MgBi2TiS6 (R3) / AM05 (remark: doubtful: it includes the strain energy of another functional's geometry) / formation energy: -0.79 eV per atom
Ti2AgN2 (P4mm), at 10 GPa / GGA-PBE / density of states within about 0.2 eV of the Fermi level: 0.437 states/eV per atom
Hg2Zn2Se3Te (Pm, No. 6), +2.4% uniaxial strain along [100] / PET-OMAD-S (machine-learned potential) / volume: 27.1 Å³ per atom
Cu2HN (R3m, No. 160) / HSE03 / computed band gap: 0.00 eV